At the r²SCAN+rVV10 level, HgCd3Te4 (space group P-4m2) shows a shear elastic modulus of 13.5 GPa, a Young's modulus of 36.7 GPa, a Poisson's ratio of 0.36, a crystallographic density D_x of 6.28 g/cm³, a hydrostatic bulk modulus of 42.8 GPa and an elastic anisotropy index Aᵁ of 1.1.
According to r²SCAN+U, BiCrWO₆ (space group P4₂nm, No. 102) has a shear elastic modulus of 74.6 GPa, a Young's modulus of 197 GPa, a Poisson's ratio of 0.32, a crystallographic density D_x of 8.08 g/cm³, a hydrostatic bulk modulus of 180 GPa and an elastic anisotropy index Aᵁ of 2.0.
According to r2SCAN, Mg₅SeS₄ (space group I4/mmm, No. 139) has a shear elastic modulus of 54.7 GPa, a Young's modulus of 132 GPa, a Poisson's ratio of 0.21, a crystallographic density D_x of 3.00 g/cm³, a hydrostatic bulk modulus of 76.3 GPa and an elastic anisotropy index Aᵁ of 0.01.
At the r2SCAN level, TlPrMo₂O₈ (space group P4/nnc, No. 126) shows a shear elastic modulus of 27.6 GPa, a Young's modulus of 70.1 GPa, a Poisson's ratio of 0.27, a crystallographic density D_x of 5.76 g/cm³, a hydrostatic bulk modulus of 49.8 GPa and an elastic anisotropy index Aᵁ of 0.39.
According to r2SCAN, LaInB₁₂ (space group Fm-3m, No. 225) has a shear elastic modulus of 110 GPa, a Young's modulus of 267 GPa, a Poisson's ratio of 0.21, a crystallographic density D_x of 4.30 g/cm³, a hydrostatic bulk modulus of 153 GPa and an elastic anisotropy index Aᵁ of 0.87.
According to r2SCAN, Heusler MgNi2In (space group Fm-3m) has a shear elastic modulus of 43.7 GPa, a Young's modulus of 117 GPa, a Poisson's ratio of 0.34, a crystallographic density D_x of 7.44 g/cm³, a hydrostatic bulk modulus of 122 GPa and an elastic anisotropy index Aᵁ of 5.1.
According to r2SCAN, Y₆CO₂N₂ (space group C2/m, No. 12) has a shear elastic modulus of 92.3 GPa, a Young's modulus of 223 GPa, a Poisson's ratio of 0.21, a crystallographic density D_x of 5.61 g/cm³, a hydrostatic bulk modulus of 128 GPa and an elastic anisotropy index Aᵁ of 0.02.
According to r2SCAN, Sc₄AsPS₂ (space group P2/m, No. 10) has a shear elastic modulus of 67.7 GPa, a Young's modulus of 165 GPa, a Poisson's ratio of 0.22, a crystallographic density D_x of 3.88 g/cm³, a hydrostatic bulk modulus of 98.4 GPa and an elastic anisotropy index Aᵁ of 0.37.
At the r2SCAN level, vysotskite (PdS) (space group P4₂/m, No. 84) shows a shear elastic modulus of 35.8 GPa, a Young's modulus of 98.0 GPa, a Poisson's ratio of 0.37, a crystallographic density D_x of 6.61 g/cm³, a hydrostatic bulk modulus of 124 GPa and an elastic anisotropy index Aᵁ of 0.68. As measured, PdS (P42/m) has a density of 6.6 g/cm³ (B34).
At the r2SCAN level, Sc₆CN₂S₃ (space group C2/m, No. 12) shows a shear elastic modulus of 103 GPa, a Young's modulus of 249 GPa, a Poisson's ratio of 0.21, a crystallographic density D_x of 3.85 g/cm³, a hydrostatic bulk modulus of 143 GPa and an elastic anisotropy index Aᵁ of 0.06.
According to r2SCAN, krauskopfite (BaSi₂O₄(OH)₂·2H₂O) has a shear elastic modulus of 24.8 GPa, a Young's modulus of 63.1 GPa, a Poisson's ratio of 0.27, a crystallographic density D_x of 3.11 g/cm³, a hydrostatic bulk modulus of 43.3 GPa and an elastic anisotropy index Aᵁ of 0.75. Experimentally, BaSi2O4(OH)2·2H2O (P21/c) has a density of 3.14 g/cm³ (krauskopfite).
At the r2SCAN level, PbFCl-type CaHCl (space group P4/nmm) shows a shear elastic modulus of 27.5 GPa, a Young's modulus of 68.4 GPa, a Poisson's ratio of 0.24, a crystallographic density D_x of 2.54 g/cm³, a hydrostatic bulk modulus of 41.2 GPa and an elastic anisotropy index Aᵁ of 1.8. As measured, it has a density of 2.45 g/cm³ (PbClF type, 298 K).
At the r2SCAN level, Ba3AgAu2 (space group Cmmm) shows a shear elastic modulus of 13.7 GPa, a Young's modulus of 36.0 GPa, a Poisson's ratio of 0.32, a crystallographic density D_x of 7.84 g/cm³, a hydrostatic bulk modulus of 32.9 GPa and an elastic anisotropy index Aᵁ of 0.05.
According to r2SCAN, hexagonal MnNiGe has a shear elastic modulus of 66.7 GPa, a Young's modulus of 172 GPa, a Poisson's ratio of 0.29, a crystallographic density D_x of 7.89 g/cm³, a hydrostatic bulk modulus of 134 GPa and an elastic anisotropy index Aᵁ of 0.16.
According to r2SCAN, ScZrFeRh (space group P4mm, No. 99) has a shear elastic modulus of 64.5 GPa, a Young's modulus of 167 GPa, a Poisson's ratio of 0.30, a crystallographic density D_x of 7.45 g/cm³, a hydrostatic bulk modulus of 137 GPa and an elastic anisotropy index Aᵁ of 0.22.
According to r2SCAN, Sr3Pd7Ga2 (space group R-3m) has a shear elastic modulus of 38.0 GPa, a Young's modulus of 100 GPa, a Poisson's ratio of 0.32, a crystallographic density D_x of 8.14 g/cm³, a hydrostatic bulk modulus of 92.3 GPa and an elastic anisotropy index Aᵁ of 0.31.